Calculated properties

Compound	Space group	Method	DOS within ~0.4 eV of EF [states/eV per atom]
PdNiCuIn2 intermetallic	P3m1, #156	LDA	0.472